- CaZr$_{4}$Ir$_{5}$ in P4/mmm: r2SCAN meta-GGA Ca 3d projected DOS at the Fermi level (states/eV per Ca atom) 0.18, Zr 4d projected DOS at the Fermi level (states/eV per Zr atom) 0.53, Ir 5d projected DOS at the Fermi level (states/eV per Ir atom) 0.64